First-principles data

Q: What does ωB97M-V//ωB97X-D3(BJ) give for the gas-phase ion-pair formation e⁻ + BMe → B⁺ + CH3⁻ + e⁻ (remark: not checked against measurements)?
A: The thermodynamic energy threshold E_thr at 0 K is 12.25 eV.